Simulation summary

Compound & System & Method & Remark & Vertical position of O above the clean surface's outermost atoms [Å] & Shortest O–Al distance [Å] & Shortest O–Ni distance [Å] & Shortest distance from this oxygen atom to another oxygen atom of the layer [Å] & QTAIM charge of O [e] \\
\hline
subsurface O interstitial at the Al-terminated NiAl(100) surface & 7 O adatoms per cell (10.6 nm⁻²), the most weakly bound one moved to its preferred subsurface site no deeper than 2.15 Å while the rest remain adsorbed & rev-vdW-DF2 & the layer reconstructs the surface, and other reconstructions may be lower; a whole plane shifted sideways, so it may depend on the slab's size; metastable, as a structure with a displaced host atom lies lower & 0.26 & 1.80 & 1.95 & 2.41 & -1.60 \\